Calculated properties

O vacancy close to the Si(111)/SiO₂ interface, distance to interface 2 = 5.6 Å, in a-SiO₂, Si coordination number 2 / HISS (remark: one site in one model; shallow levels aren't counted) / stable charge q for E_V ≤ E_F ≤ E_C of Si: 0.00 e